First-principles data

| crystal | space group | case | method | remark | result |
|---|---|---|---|---|---|
| PbCdSnS3 | P3m1 | neutral Cd-on-Pb antisite, 24-atom cell, from the pure elements | WC | doubtful: it includes the strain energy of another functional's geometry | defect formation energy 0.3 eV |
| Sc2FePt | Fm-3m, No. 225 | neutral Sc monovacancy, 32-atom supercell, elemental reference states | PBEsol | - | defect formation energy 3.8 eV |
| ThCr2Si2-type GdIr2Si2(100) | - | 4.0 Å slab | r²SCAN | not the ground state | net moment 1.5 μB/atom |
| Mg2CdZnS4 | I-42m, No. 121 | - | PBEsol | - | calculated widest gap near the Fermi level 2.275 eV; calculated gap between filled and empty levels 2.275 eV |
| LiCa2RuO6 | P21/c | - | r2SCAN+rVV10 | - | density of states within about 0.4 eV of the Fermi level 0.333 states/eV per atom; spin polarisation near the Fermi level 81.34 %; largest spin moment on one atom 0.628 μB |
| Tl2TeCl2Br4 | C2/m, No. 12 | substitutional Cd on the Tl site, 1-in-8 replacement | r²SCAN | - | substitution energy 1.4 eV |
| tetragonal magnesium fluoride(110) | - | 13.1 Å slab | HSE06 | - | electron affinity 2.3 eV |
| calcium titanate-type magnesium aluminum oxide | - | substitutional Ni on the Al site, 1-in-20 replacement | LDA | - | net spin moment of the cell 1 μB; largest spin moment on one atom 0.716 μB |
| CsAuNH3 | C2/c | Rb substituting for Cs, 1 in 8 | r2SCAN+D3(BJ) | - | calculated widest gap near the Fermi level 0.960 eV; calculated gap between filled and empty levels 0.960 eV |
| Ti2Nb2CN3 | C2/m | - | PBEsol | - | density of states within about 0.2 eV of the Fermi level 0.362 states/eV per atom; shear modulus (Hill average) 180.2 GPa; Young's modulus (Hill average) 449.6 GPa; Poisson's ratio (Hill average) 0.247; longitudinal speed of sound in a polycrystal 8.817 km/s; transverse speed of sound in a polycrystal 5.109 km/s |
| Rb2AgBr3 | Pnma, No. 62 | substitutional Pt on the Ag site, 1-in-8 replacement | HSE06 | doubtful | calculated widest gap near the Fermi level 2.042 eV |
| KScSe2(11-20) | P-3m1, No. 164 | 13.7 Å slab | N12-SX | - | electron affinity 2.3 eV |